Computed values

crystal; symmetry; theory; result
Bi3Se4; Cmmm; r2SCAN+rVV10; "plasma frequency 4.84 eV; rms band velocity at the Fermi level 8.36 ×10⁵ m/s; product of electrical resistivity ρ and carrier mean free path λ 19.3 ×10⁻¹⁶ Ω m²; lowest Drude plasma frequency 4.37 eV; largest principal value of ω_p 5.10 eV; ρ × λ (best axis) 18.1 ×10⁻¹⁶ Ω m²"
Pd4As3Se5; R3; DFT (r2SCAN); "plasma frequency 2.78 eV; rms band velocity at the Fermi level 3.68 ×10⁵ m/s; product of electrical resistivity ρ and carrier mean free path λ 25.7 ×10⁻¹⁶ Ω m²; lowest Drude plasma frequency 2.56 eV; largest principal value of ω_p 3.18 eV; ρ × λ (best axis) 20.5 ×10⁻¹⁶ Ω m²"
Ni5CuAl2 intermetallic; I4/mmm; DFT (r2SCAN); "plasma frequency 3.80 eV; rms band velocity at the Fermi level 3.61 ×10⁵ m/s; product of electrical resistivity ρ and carrier mean free path λ 13.7 ×10⁻¹⁶ Ω m²; lowest Drude plasma frequency 3.68 eV; largest principal value of ω_p 4.04 eV; ρ × λ (best axis) 13.6 ×10⁻¹⁶ Ω m²"
PdRhVS4; Imma; DFT (r2SCAN); "plasma frequency 2.19 eV; rms band velocity at the Fermi level 2.15 ×10⁵ m/s; product of electrical resistivity ρ and carrier mean free path λ 24.6 ×10⁻¹⁶ Ω m²; lowest Drude plasma frequency 2.02 eV; largest principal value of ω_p 2.34 eV; ρ × λ (best axis) 23.0 ×10⁻¹⁶ Ω m²"
Ti3Co2Au intermetallic; P4/mmm; DFT (r2SCAN); "plasma frequency 4.11 eV; rms band velocity at the Fermi level 3.61 ×10⁵ m/s; product of electrical resistivity ρ and carrier mean free path λ 11.4 ×10⁻¹⁶ Ω m²; lowest Drude plasma frequency 3.36 eV; largest principal value of ω_p 4.44 eV; ρ × λ (best axis) 9.76 ×10⁻¹⁶ Ω m²"
GaSnO2; R-3m; DFT (r2SCAN); "plasma frequency 6.62 eV; rms band velocity at the Fermi level 14.7 ×10⁵ m/s; product of electrical resistivity ρ and carrier mean free path λ 16.9 ×10⁻¹⁶ Ω m²; lowest Drude plasma frequency 1.69 eV; largest principal value of ω_p 8.01 eV; ρ × λ (best axis) 11.6 ×10⁻¹⁶ Ω m²"
ordered In0.25Ga0.625Al0.125; P-1; DFT (r2SCAN); "plasma frequency 8.25 eV; rms band velocity at the Fermi level 12.7 ×10⁵ m/s; product of electrical resistivity ρ and carrier mean free path λ 9.65 ×10⁻¹⁶ Ω m²; lowest Drude plasma frequency 7.56 eV; largest principal value of ω_p 9.19 eV; ρ × λ (best axis) 8.09 ×10⁻¹⁶ Ω m²"
UFe2Ni intermetallic; P4/mmm; DFT (r2SCAN); "plasma frequency 4.45 eV; rms band velocity at the Fermi level 3.50 ×10⁵ m/s; product of electrical resistivity ρ and carrier mean free path λ 11.0 ×10⁻¹⁶ Ω m²; lowest Drude plasma frequency 4.15 eV; largest principal value of ω_p 4.59 eV; ρ × λ (best axis) 10.3 ×10⁻¹⁶ Ω m²"
neptunium telluride NpTe3; Cmcm; r2SCAN+rVV10; "plasma frequency 5.12 eV; rms band velocity at the Fermi level 10.9 ×10⁵ m/s; product of electrical resistivity ρ and carrier mean free path λ 21.3 ×10⁻¹⁶ Ω m²; lowest Drude plasma frequency 0.53 eV; largest principal value of ω_p 6.43 eV; ρ × λ (best axis) 13.8 ×10⁻¹⁶ Ω m²"
Mg2Pd8Sb; C2/m; DFT (r2SCAN); "plasma frequency 4.25 eV; rms band velocity at the Fermi level 5.39 ×10⁵ m/s; product of electrical resistivity ρ and carrier mean free path λ 16.1 ×10⁻¹⁶ Ω m²; lowest Drude plasma frequency 3.66 eV; largest principal value of ω_p 4.94 eV; ρ × λ (best axis) 12.5 ×10⁻¹⁶ Ω m²"
LaNi4Ga6; P-6m2; DFT (r2SCAN); "plasma frequency 4.59 eV; rms band velocity at the Fermi level 4.86 ×10⁵ m/s; product of electrical resistivity ρ and carrier mean free path λ 12.7 ×10⁻¹⁶ Ω m²; lowest Drude plasma frequency 3.73 eV; largest principal value of ω_p 5.94 eV; ρ × λ (best axis) 7.82 ×10⁻¹⁶ Ω m²"
Zr4AuGaC2; P-6m2; DFT (r2SCAN); "plasma frequency 3.72 eV; rms band velocity at the Fermi level 3.78 ×10⁵ m/s; product of electrical resistivity ρ and carrier mean free path λ 15.1 ×10⁻¹⁶ Ω m²; lowest Drude plasma frequency 2.28 eV; largest principal value of ω_p 4.26 eV; ρ × λ (best axis) 11.8 ×10⁻¹⁶ Ω m²"
BaMgZn2Al2; P-3m1; DFT (r2SCAN); "plasma frequency 4.35 eV; rms band velocity at the Fermi level 6.12 ×10⁵ m/s; product of electrical resistivity ρ and carrier mean free path λ 16.9 ×10⁻¹⁶ Ω m²; lowest Drude plasma frequency 3.75 eV; largest principal value of ω_p 4.62 eV; ρ × λ (best axis) 15.6 ×10⁻¹⁶ Ω m²"
calcium rhodium palladium boride CaRh2PdB; P4/mmm; DFT (r2SCAN); "plasma frequency 3.71 eV; rms band velocity at the Fermi level 3.45 ×10⁵ m/s; product of electrical resistivity ρ and carrier mean free path λ 14.2 ×10⁻¹⁶ Ω m²; lowest Drude plasma frequency 3.55 eV; largest principal value of ω_p 3.79 eV; ρ × λ (best axis) 13.2 ×10⁻¹⁶ Ω m²"
Li2In5 intermetallic; P4/mbm; DFT (r2SCAN); "plasma frequency 6.72 eV; rms band velocity at the Fermi level 10.2 ×10⁵ m/s; product of electrical resistivity ρ and carrier mean free path λ 11.9 ×10⁻¹⁶ Ω m²; lowest Drude plasma frequency 6.49 eV; largest principal value of ω_p 7.17 eV; ρ × λ (best axis) 10.4 ×10⁻¹⁶ Ω m²"
LaIn3 intermetallic; I4/mmm; DFT (r2SCAN); "plasma frequency 4.16 eV; rms band velocity at the Fermi level 5.40 ×10⁵ m/s; product of electrical resistivity ρ and carrier mean free path λ 16.6 ×10⁻¹⁶ Ω m²; lowest Drude plasma frequency 4.03 eV; largest principal value of ω_p 4.22 eV; ρ × λ (best axis) 16.5 ×10⁻¹⁶ Ω m²"
La2CuSn intermetallic; P21/m; DFT (r2SCAN); "plasma frequency 1.78 eV; rms band velocity at the Fermi level 2.54 ×10⁵ m/s; product of electrical resistivity ρ and carrier mean free path λ 41.8 ×10⁻¹⁶ Ω m²; lowest Drude plasma frequency 1.52 eV; largest principal value of ω_p 1.93 eV; ρ × λ (best axis) 36.1 ×10⁻¹⁶ Ω m²"
calcium palladium silicide Ca3PdSi3; C2/m; DFT (r2SCAN); "plasma frequency 2.72 eV; rms band velocity at the Fermi level 4.44 ×10⁵ m/s; product of electrical resistivity ρ and carrier mean free path λ 30.6 ×10⁻¹⁶ Ω m²; lowest Drude plasma frequency 1.81 eV; largest principal value of ω_p 3.66 eV; ρ × λ (best axis) 18.1 ×10⁻¹⁶ Ω m²"
DyNiGa4 intermetallic; Cmcm; DFT (r2SCAN); "plasma frequency 4.80 eV; rms band velocity at the Fermi level 7.05 ×10⁵ m/s; product of electrical resistivity ρ and carrier mean free path λ 16.2 ×10⁻¹⁶ Ω m²; lowest Drude plasma frequency 3.61 eV; largest principal value of ω_p 5.51 eV; ρ × λ (best axis) 13.0 ×10⁻¹⁶ Ω m²"
RhCu6 intermetallic; R-3m; DFT (r2SCAN); "plasma frequency 4.76 eV; rms band velocity at the Fermi level 5.80 ×10⁵ m/s; product of electrical resistivity ρ and carrier mean free path λ 13.1 ×10⁻¹⁶ Ω m²; lowest Drude plasma frequency 3.92 eV; largest principal value of ω_p 5.13 eV; ρ × λ (best axis) 11.4 ×10⁻¹⁶ Ω m²"
SrNiSn2 intermetallic; Pnma; DFT (r2SCAN); "plasma frequency 3.56 eV; rms band velocity at the Fermi level 5.57 ×10⁵ m/s; product of electrical resistivity ρ and carrier mean free path λ 22.6 ×10⁻¹⁶ Ω m²; lowest Drude plasma frequency 2.71 eV; largest principal value of ω_p 4.71 eV; ρ × λ (best axis) 13.1 ×10⁻¹⁶ Ω m²"
La7Sc intermetallic; Fm-3m; DFT (r2SCAN); "plasma frequency 2.69 eV; rms band velocity at the Fermi level 2.65 ×10⁵ m/s; product of electrical resistivity ρ and carrier mean free path λ 20.3 ×10⁻¹⁶ Ω m²"
yttrium tin telluride Y3SnTe2; Immm; r2SCAN+rVV10; "plasma frequency 3.74 eV; rms band velocity at the Fermi level 7.22 ×10⁵ m/s; product of electrical resistivity ρ and carrier mean free path λ 25.6 ×10⁻¹⁶ Ω m²; lowest Drude plasma frequency 3.55 eV; largest principal value of ω_p 3.96 eV; ρ × λ (best axis) 23.5 ×10⁻¹⁶ Ω m²"
Zr2NiRh5 intermetallic; Pbam; DFT (r2SCAN); "plasma frequency 4.68 eV; rms band velocity at the Fermi level 4.00 ×10⁵ m/s; product of electrical resistivity ρ and carrier mean free path λ 9.74 ×10⁻¹⁶ Ω m²; lowest Drude plasma frequency 4.24 eV; largest principal value of ω_p 5.06 eV; ρ × λ (best axis) 8.67 ×10⁻¹⁶ Ω m²"